an O vacancy with added N near the interface of amorphous HfO2 on amorphous In2O3, 2.4 Å into the amorphous In2O3 from interface 1
functional: HSE
remark: one site in one model; the glass itself may hold the carrier; includes a wider rearrangement of the stack; this method missed its lab check
E(+4/+2) − EV, with EV of amorphous In2O3: 1.91 eV